At the B3LYP-D4/C-PCM level, the transition state in the aqueous oxidation of the Si-Si bond of SiH-Si under the dimer of a nine-atom cage cut from Si(100) and capped with H (a cluster model of silicon) by peracetic acid (3 further explicit waters, etchant at 1 mol/L, one-step oxidation; at this point: 2 Si-O bonds form, Si-Si breaks, O-O breaks and 4 H transfers) shows a Si-Si bond distance (bond to the leaving group) of 2.436 Å, an imaginary frequency (absolute value) of 484 cm⁻¹, an incipient Si–O bond length of 1.836 Å and an angle θ between the incipient bond and the bond to the leaving group (LG) of 75 °. At the ωB97M-V//ωB97X-D3(BJ) level, the gas-phase ion-pair formation e⁻ + SbO2(OH) → SbO(OH)⁺ + O⁻ + e⁻ (remark: not checked against measurements; unsure, as CCSD(T) disagrees) shows a thermochemical threshold at 0 K of 10.29 eV. At the r²SCAN+rVV10 level, Si(110):H (one H atop each top-layer Si atom) at an added H coverage of 3.2 per nm² (in-plane supercell area: 1.25 nm2) (remark: a rebuilt layer, which a real surface needn't reach) shows a ⟨q_Bader⟩, added H, CN_Si = 1 of -0.67 e and a mean H-Si bond length for added H bonded to 1 Si of 1.483 Å. At the harmonic transition-state theory on optB88-vdW//rev-vdW-DF2 level, the reaction Si(CH3)3(OC(CF3)(CHC(CF3)(O)))* → hfac* + Si(CH3)3* on Ir(111) (hfac: hexafluoroacetylacetonate) (remark: the same calculation in rev-vdW-DF2 missed its lab check on barriers) shows a decadic logarithm of the forward rate coefficient in s⁻¹ at 200 °C of -0.2, a decadic logarithm of the forward rate coefficient in s⁻¹ at 300 °C of 2.0, a decadic logarithm of the forward rate coefficient in s⁻¹ at 400 °C of 3.6, a 300 °C reverse rate constant per site at unit coverages, log10(k/s⁻¹) of 2.2 and a log10 of the reactive uptake coefficient per gas-surface collision at T = 300 °C of -0.4. At the PBEsol level, Sc-doped wurtzite AlN with Sc on 25% of cation sites (biaxially strained (+1%) (0001) film, single Al36Sc12N48 SQS, coherent polarization reversal through the layered hexagonal phase) (remark: the same calculation in r2SCAN+rVV10 missed its lab check; real films switch at far lower fields) shows a homogeneous-switching coercive field from the path's steepest slope, forward of 19.1 MV/cm and an E_c (intrinsic, max. path slope, backward) of 18.6 MV/cm. At the HSE06 + one-dimensional multiphonon theory level, a native C interstitial (C_i) in 4H-SiC in P6_3mc (M_tot = 2 μ_B at q = 0, M_tot = 1 μ_B at q = -1, metastable state at q = 0) (remark: from an extrapolated curve; other routes probably dominate; such values missed their lab check badly, and real capture can be far faster) shows a direct multiphonon hole capture cross-section at 300 K, charge state -1 of 6.8e-21 cm², a direct multiphonon hole capture cross-section at 150 K, charge state -1 of 7.4e-21 cm², a direct multiphonon hole capture cross-section at 450 K, charge state -1 of 1.1e-20 cm², a direct multiphonon hole capture coefficient at 300 K for the defect in charge state -1 of 6.2e-14 cm³/s and a local Arrhenius activation energy of the cross-section for capturing a hole at charge -1, near 300 K of 0.02 eV. According to rev-vdW-DF2, RhH(CO)3(ads) → Rh(CO)3(ads) + H(ads) on the Rh(111) surface has a Rh–H distance in the transition state, breaking bond of 2.30 Å, a rigid-slab imaginary frequency at the first-order saddle point, given as a positive number of 412 cm⁻¹, a net Bader charge of the adsorbate at the transition state of -0.66 e and a zero-point vibrational energy correction to the forward reaction barrier of -0.08 eV. At the ωB97M-V/SMD//B3LYP-D4 with no outer waters level, aqueous [WO2(C2H4NO2)(OH)2]⁻ (distorted octahedral, singlet, ligand bound by 1 amine N and 1 carboxyl O; ligand, in any protonation state: glycinate) shows an IAO charge on W of 2.04 e, an intrinsic atomic orbital charge on the glycinate ligand of -0.56 e, an average IAO charge per hydroxide ligand of -0.47 e, a mean IAO charge per oxido ligand of -0.77 e and an intrinsic atomic orbital (IAO) charge of the most positive hydrogen of 0.401 e.